First-principles data

the oxygen interstitial (O_i) in the vicinity of the monolayer WS₂/a-HfO₂ interface (0.3 Å into the monolayer WS2 from interface 1, bonded to 3 Hf at charge +1, bonded to 3 Hf at charge -2) was studied in TASK (remark: one site in one model; includes a wider rearrangement of the stack; the defect moves or rebonds away from this site; not converged with the cell's size; its depth differs with its charge; the same calculation in HSE06 missed its lab check), where its transition level above valence band of monolayer WS2 (0/-2) equals 1.21 eV. Pt diffusion via vacancies in CoSi₂ (cobalt disilicide) (Fm3̄m, No. 225) (starting from Pt on Si's site and a vacancy of Si, whose lowest pair has Pt moved to Co's site, rich limits set by the pure elements or spontaneous vacancies, ignoring other compounds) was studied in optB86b-vdW on r²SCAN geometries (remark: the same calculation in r2SCAN missed its lab check; a structure wasn't relaxed in its final electronic state; an upper bound; diffusion in real samples may be far faster), where its activation energy of diffusion with equilibrium vacancies (Co-rich) equals 2.51 eV and its activation energy of diffusion with equilibrium vacancies (Si-rich) equals 3.18 eV. a lone Mn adatom at a square-microfaceted A step on Os(0001) was studied in RPBE, where its energy at the step's foot relative to the terrace equals -0.980 eV. Within HSE06 ΔSCF on r²SCAN geometries, an In atom (with a share of the trapped electrons; neighbours O at 2.16, 2.29, 2.31, 2.32 and 2.43 Å; nearest metal In at 2.92 Å; 1.91 Å from the defect) at an O vacancy holding one H (charge -1; as H on metal; the missing O was bonded to 4 In; nearest metals In at 1.8 Å, In at 1.9 Å, In at 2.1 Å, In at 2.8 Å and Ga at 3.7 Å) in a-InGaZnO (In:Ga:Zn = 5:1:3) (remark: not checked against measurements; a learned potential made the glass; it may ionize in a larger cell; metals trap two of the electrons, and in HSE06 such forms are almost never as stable as charge +1; without the cell's charged background, about 0.2 eV higher per unit of positive charge) is found to have a core-level In 3d binding-energy shift (relative to its element's mean in the defect-free film) of -0.44 eV. An In atom (neighbours O at 2.06, 2.07, 2.29, 2.40 and 2.49 Å; H at 1.83 Å; nearest metal Ga at 2.99 Å; 1.83 Å from the defect) at interstitial H (charge -1; as H on metal; nearest metals In at 1.8 Å, In at 2.3 Å, In at 2.7 Å, In at 3.0 Å and Ga at 3.2 Å) in a-InGaZnO (In:Ga:Zn = 3:1:1) was studied in LAK ΔSCF on r²SCAN geometries (remark: not checked against measurements; a learned potential made the glass; usually not the lowest form at this charge; without the cell's charged background, about 0.2 eV higher per unit of positive charge), where its core-level In 3d binding-energy shift (relative to its element's mean in the defect-free film) equals -0.16 eV. Within HISS, oxygen vacancy near the interface of germanium (001) with HfO₂ (0.2 Å into the amorphous HfO2 from interface 2, the lower (001) face of Ge against HfO2, at a site bonded to 2 Ge + 1 Hf) (remark: one site in one model; shallow levels aren't counted; includes a wider rearrangement of the stack) is found to have a stable charge across the gap of Ge of 0.00 e. Within r²SCAN, carbon-doped InAlP₂ (P-4m2) containing 3.4×10²⁰ cm⁻³ of substitutional C_In (3.12% of that sublattice) (ordered alloy, periodic array of neutral dopants, at the undoped r2SCAN lattice, site symmetry m, no spin-orbit coupling) (remark: not checked against measurements; another form is close in energy, and other methods may prefer it) is found to have a calculated mean energy of the lowest minority-spin impurity band in the gap (above the valence band edge) of 1.42 eV, a calculated bottom of the lowest minority-spin impurity band in the gap (above the valence band edge) of 1.31 eV, a calculated top of the lowest minority-spin impurity band in the gap (above the valence band edge) of 1.46 eV, a filling of the lowest minority-spin impurity band in the gap of 0.0 %, a share on C of the lowest minority-spin impurity band in the gap of 32 % and a share on C's neighbors of the lowest minority-spin impurity band in the gap of 19 %. The etch step (*O)SiF3 + HF(g) + NH3(g) → *OH + NH3(g) + SiF4(g) (HF breaking the last Si-O back bond, with NH3 as the proton's relay; once the site has reacted with 2 HF) on amorphous SiO₂ with a surface concentration of 1.4 free –OH sites/nm² (at the Si that starts bonded to F at 1.56, F at 1.57, F at 1.58 and O at 1.59 Å, whose 1.59 Å bond breaks, 1.45 nm² cell) was studied in r²SCAN+rVV10 (remark: one patch of a glass that a learned potential made; one site of one small amorphous model; the surface is metastable, as it has a lower form), where its zero-point correction to the co-adsorption energy of both molecules before reaction equals 0.17 eV and its zero-point correction to the reaction energy (from the separated reactants to the separated products) equals 0.06 eV. An N atom (bonded to 2 C and Hf, and to Ta of the surface; one of 2 alike) of intact adsorbed HfCp(NMe2)3 on adsorbate-free Ta(110) (coverage 0.81 per nm²) was studied in r²SCAN ΔSCF on r²SCAN+rVV10 geometries (remark: not checked against measurements; partly dissociated, with a bond stretched by over 18%), where its core-level N 1s binding-energy shift (relative to N bonded to 2 C and Hf in gaseous HfCp(NMe2)3, a mean over 3 such atoms, after adding the adsorbate-free surface's work function) equals 0.72 eV, its initial-state part of the N 1s shift (relative to N bonded to 2 C and Hf in gaseous HfCp(NMe2)3, a mean over 3 such atoms, after adding the adsorbate-free surface's work function) equals 2.72 eV and its final-state (screening) part of the N 1s shift (relative to N bonded to 2 C and Hf in gaseous HfCp(NMe2)3, a mean over 3 such atoms, after adding the adsorbate-free surface's work function) equals -2.00 eV. Within r²SCAN+rVV10, tetragonal (P42/nmc) HfO2 with La on 12.5% of the cation sites and compensating vacancies on 3.12% of the O sites (clamped to the polar phase's (001) plane at +2% biaxial strain, in its own lowest orientation, one quasi-random Hf28La4O62 cell) (remark: the tetragonal cell is distorted, and is tetragonal only on average) is found to have a volume per cation site of 35.45 Å³ and a mean in-plane stress (positive if tensile) of 6.3 GPa. The point defect Pdᵢ in antimonselite (antimony selenide) was studied in r²SCAN+rVV10 with HSE06 band edges (remark: a lower state may be missing; less sure for a partly filled d or f shell), where its transition level above valence band (+2/0) equals 0.58 eV, its transition level below conduction band (+2/0) equals 0.83 eV, its transition level above valence band (0/-2) equals 0.95 eV and its transition level below conduction band (0/-2) equals 0.46 eV. the Mo-N bond-breaking reaction in wet etching of an oxidized molybdenum nitride surface (modeled as the cluster MoO₂(OH)-NHMoO₂OH) by aqueous H₃PO₄ (3 further explicit waters, etchant at 1 mol/L, a path on which the metal first binds the new group) was studied in PBE0-D3(BJ)/SMD//B3LYP-D4 (remark: this method missed its lab check; includes the metal's uptake of water; the metal may hold too few waters; forms with a further bridge, which can be much lower, were left out), where its Gibbs energy of the reactant complex relative to the separated reactants (25 °C) equals -0.1 kJ/mol, its Gibbs energy of the first transition state relative to the separated reactants (Mo-O forms, 25 °C) equals -1.7 kJ/mol, its Gibbs energy of the first intermediate relative to the separated reactants (with the bond whole and a new group other than water on the metal, 25 °C) equals -11.6 kJ/mol, its Gibbs energy of the second intermediate relative to the separated reactants (with the bond whole and a new group other than water on the metal, 25 °C) equals -37.5 kJ/mol and its Gibbs energy of the product complex relative to the separated reactants (25 °C) equals -69.6 kJ/mol.